- TaNbW$_2$ (space group Fm-3m), (110) face, 6.8 Å thick: MS1 density of states within about 0.2 eV of the Fermi level 0.976 states/eV per atom
- Zr$_2$RuGa$_3$ (space group P6$_3$/mmc), (10-10) face, 9.0 Å thick: DFT (r2SCAN) density of states within about 0.2 eV of the Fermi level 0.798 states/eV per atom
- Sn$_2$MnTe$_4$ (space group C2/m), (100) face, 20.3 Å thick: DFT (PBEsol) density of states within about 0.2 eV of the Fermi level 0.481 states/eV per atom, spin polarisation near the Fermi level 28.77 %, largest spin moment on one atom 3.752 μB
- Sn$_2$Si$_3$C$_2$Ge$_3$ (space group I-4m2), (100) face, 5.6 Å thick: vdW-DF3-opt1 density of states within about 0.2 eV of the Fermi level 0.482 states/eV per atom
- ScHf$_4$Rh$_5$ (space group P4/mmm): hybrid DFT (HSE06) density of states within about 0.2 eV of the Fermi level 0.657 states/eV per atom
- TaPt (space group P4/nmm), (110) face, 9.4 Å thick: SCAN+rVV10 density of states within about 0.2 eV of the Fermi level 0.729 states/eV per atom
- NbVSb$_4$ (space group Cm): HISS density of states within about 0.2 eV of the Fermi level 0.106 states/eV per atom
- Y$_4$ScCu$_5$ (space group P4/mmm), (110) face, 9.6 Å thick: DFT (r2SCAN) density of states within about 0.2 eV of the Fermi level 0.871 states/eV per atom
- MnPt$_2$Cu$_6$ (space group C2/m): BEEF-vdW (remark: not the ground state) density of states within about 0.2 eV of the Fermi level 0.353 states/eV per atom, spin polarisation near the Fermi level -8.32 %, largest spin moment on one atom 3.536 μB
- Fe$_2$CoNi (space group R3m), (11-20) face, 4.9 Å thick: r2SCAN+rVV10 (remark: doubtful: the cells may differ in a second way, such as a distortion that only some of them made, so their differences needn't come from the stated change) density of states within about 0.2 eV of the Fermi level 0.670 states/eV per atom, spin polarisation near the Fermi level -51.62 %
- Fe$_2$NiAs (space group I4/mmm), (100) face, 7.0 Å thick: DFT-LDA density of states within about 0.2 eV of the Fermi level 0.740 states/eV per atom, largest spin moment on one atom 3.023 μB
- LuSn2, (001) film, about 8 Å thick, with Y for the outermost Lu: DFT (PBEsol) (remark: doubtful) density of states within about 0.2 eV of the Fermi level 0.502 states/eV per atom